Calculated properties

* antiparallel bilayer of SnSe2 with its upper layer shifted 5/12 of the cell's long diagonal from AbC CbA stacking, at -4% biaxial strain, sites lettered from the bottom, anions in capitals, AbC AcB is at 1/3: r²SCAN+rVV10 (remark: not checked against measurements) relative energy ΔE (reference: AbC AcB stacking) 8.36 meV per unit cell, distance from the top atomic plane of the lower layer to the bottom atomic plane of the upper layer 3.259 Å, ΔV (top vacuum − bottom vacuum) 6.0 mV
* AbC CbA-stacked bilayer ZrSe2 with antiparallel layer orientation, at +2% biaxial strain, sites lettered from the bottom, anions in capitals: optB86b-vdW (remark: not checked against measurements; sensitive to the choice of valence shells) relative energy ΔE (reference: AbC AcB stacking) 69.93 meV per unit cell, distance from the top atomic plane of the lower layer to the bottom atomic plane of the upper layer 3.584 Å